* orthorhombic Ni$_2$RhSe$_4$ (space group Imma): r²SCAN T$_C$ 109 K, magnetic ordering temperature in the mean-field approximation 151 K, θ$_{CW}$ -139 K, magnon band width 325 meV
* rhombohedral La$_3$Pd$_7$Cu$_2$ (space group R-3m): r²SCAN mean Bader effective charge Q$_B$ of La 1.48 e, mean Bader effective charge Q$_B$ of Pd -0.62 e, mean Bader effective charge Q$_B$ of Cu -0.04 e
* Cs5In(P2Se6)2 (space group P42/m): HSE06 theoretical band gap 2.10 eV
* monoclinic La$_3$CoNi (space group C2/m): r²SCAN 5d-projected local density of states at the Fermi level per eV per lanthanum atom 0.82, 4f-projected local density of states at the Fermi level per eV per lanthanum atom 0.081, 3d-projected local density of states at the Fermi level per eV per cobalt atom 0.52, 3d-projected local density of states at the Fermi level per eV per nickel atom 0.29
* LiFeF3 (space group P21/m): r2SCAN+U average spin moment m$_s$ per Fe site including the moments it induces 4 μ_B
* orthorhombic Hf$_4$GeC$_2$ (space group Cmcm): r²SCAN per-atom electron population of the occupied Hf(5d) states 2.9, per-atom electron population of the occupied Ge(4s) states 1.3, centroid of the occupied Ge 4s PDOS (E$_F$ = 0) -9.30 eV, per-atom electron population of the occupied Ge(4p) states 3.1, centroid of the occupied Ge 4p PDOS (E$_F$ = 0) -3.11 eV, per-atom electron population of the occupied C(2p) states 3.4
* rhombohedral Na$_2$Mn(CO$_3$)$_2$ (space group R-3): r2SCAN+U Na-site V$_{zz}$ 0.143 ×10²¹ V/m², EFG asymmetry (Na) 0.00, modulus of the sodium nuclear quadrupole coupling e²Qq/h 0.361 MHz, highest Na NQR frequency 0.180 MHz, Mn-site V$_{zz}$ -0.88 ×10²¹ V/m², EFG asymmetry (Mn) 0.01
* tetragonal Sc$_2$VGaN (space group P4/mmm): r²SCAN magnetization M 0.00 μB per atom
* SnNS (space group P21/c): r2SCAN+rVV10 CBM effective mass 0.29 m0
* monoclinic AgBi$_2$GeTe$_4$ (space group P2/m): r2SCAN+rVV10 per-atom electron population of the occupied Ge(4s) states 1.8, centroid of the occupied Ge 4s PDOS (E$_F$ = 0) -7.96 eV, per-atom electron population of the occupied Ge(4p) states 2.3, per-atom electron population of the occupied Te(5s) states 1.8, centroid of the occupied Te 5s PDOS (E$_F$ = 0) -11.85 eV, per-atom electron population of the occupied Te(5p) states 4.3
* La3BiO3 (space group C2/m): r²SCAN electron DOS effective mass 2.4 m0, 300 K effective density of conduction-band states N$_C$ 9.1e+19 per cm³, energy difference between the first and second conduction bands 0.03 eV, m$_h$* 0.36 m0, hole DOS effective mass 1.7 m0, valence band effective density of states N$_v$ at 300 K 5.4e+19 per cm³
* hexagonal LaNiRh (space group P-6m2): r²SCAN La-site V$_{zz}$ -9.32 ×10²¹ V/m², EFG asymmetry (La) 0.00, modulus of the lanthanum nuclear quadrupole coupling e²Qq/h 46.4 MHz, highest La NQR frequency 9.95 MHz, Ni-site V$_{zz}$ -4.28 ×10²¹ V/m², EFG asymmetry (Ni) 0.00
* tetragonal BaAu$_2$SnSi (space group P4/nmm): r²SCAN optical reflectivity R at 450 nm 49 %, optical reflectivity R at 550 nm 50 %, optical reflectivity R at 633 nm 46 %, optical reflectivity R at 650 nm 48 %
* Ag5Zn2Al (space group Pbam): r²SCAN ΔE$_f$ -0.03 eV/atom
* triclinic C$_{14}$H$_{12}$F$_{12}$I$_2$N$_2$ (space group P-1): HSE06 theoretical smallest direct gap 5.12 eV, theoretical E$_g$^SOC 4.95 eV, theoretical smallest same-k valence-to-conduction gap with SOC 4.99 eV
* AgSbBr4 (space group C2/c): r2SCAN with spin–orbit coupling valence-band spin splitting 0.00 meV, valence-band spin-splitting constant 0.00 eV Å, energy separation of the spin-split conduction bands 0.00 meV, linear spin-splitting coefficient of the conduction band 0.00 eV Å
* tetragonal TiMnCu$_4$Ga$_2$ (space group P4/mmm): r²SCAN Ti magnetic moment 0.11 μ_B, Mn magnetic moment 3.85 μ_B
* orthorhombic Tl$_2$Cu$_2$SnS$_4$ (space group Ibam): r²SCAN shear modulus 12.6 GPa, Young's modulus 34.0 GPa, Poisson ratio (ν) 0.35, mass density 6.28 g cm⁻³, bulk modulus of elasticity 37.7 GPa, A^U 2.1
* Ni₂FeSnO₆ (space group R3, #146): r2SCAN+U shear modulus 73.2 GPa, Young's modulus 195 GPa, Poisson ratio (ν) 0.33, mass density 6.23 g cm⁻³, bulk modulus of elasticity 194 GPa, A^U 0.03
* tetragonal BaAg$_2$Sn$_2$ (space group P4/nmm): r²SCAN interband contribution to ε$_2$ at 3 eV 10, interband contribution to ε$_2$ at 5 eV 6.0
* Ca2Ga2Sn2O9 (space group Pbcn): r²SCAN E(VB) − E(VB−1) 0.00 eV
* MgGe4V8O16F8 (space group P1): r2SCAN+U ΔE$_f$ -2.50 eV/atom
* rhombohedral K$_3$La$_3$HfS$_8$ (space group R-3m): r²SCAN r2SCAN E$_g$ w/o SOC 2.52 eV
* Mg14ZnSi (space group Amm2): r²SCAN mean Bader effective charge Q$_B$ of Zn -2.79 e, mean Bader effective charge Q$_B$ of Si -3.03 e
* trigonal TlYVCl$_6$ (space group P-31c): r2SCAN+U+rVV10 per-atom electron population of the occupied Tl(6s) states 2.0, DOS-weighted average of E − E$_{VBM}$ over occupied Tl 6s states -4.09 eV, per-atom electron population of the occupied Tl(6p) states 0.7, per-atom electron population of the occupied Y(4d) states 1.6, per-atom electron population of the occupied V(3d) states 3.6, DOS-weighted average of E − E$_{VBM}$ over occupied V 3d states -0.82 eV
* orthorhombic MgZrIn (space group Amm2): r²SCAN mean Bader effective charge Q$_B$ of Mg 1.22 e, mean Bader effective charge Q$_B$ of Zr 0.38 e, mean Bader effective charge Q$_B$ of In -1.61 e
* rhombohedral LuMo$_6$S$_8$ (space group R-3): r²SCAN σ$_{abs}$/V for a small spherical nanoparticle in water at λ = 400–700 nm 8.1 μm²/μm³, σ$_{abs}$/V for a small spherical nanoparticle in water at λ = 700–1350 nm 1.1 μm²/μm³
* monoclinic Ba$_2$Ni(BO$_3$)$_2$ (space group C2/m): r2SCAN+U theoretical smallest direct gap 4.02 eV
* monoclinic Rb$_3$Na$_2$NpO$_6$ (space group C2/m): r²SCAN hole mass 6° off [101] 3.1 m0, hole effective mass along the b axis 5.1 m0, hole mass 11° off [10−1] 11 m0
* monoclinic K$_2$SrNpS$_4$ (space group P2/m): r2SCAN+rVV10 theoretical band gap 0.94 eV
* tetragonal La$_2$RuIr$_3$Si$_4$ (space group P-4m2): r²SCAN NN Ir–Si separation 2.39 angstrom, NN Ru–Si separation 2.39 angstrom, NN La–Si separation 3.23 angstrom
* hexagonal LaNdH$_2$I$_4$ (space group P-6m2): r2SCAN+rVV10 (remark: 4f levels left out) theoretical band gap 3.17 eV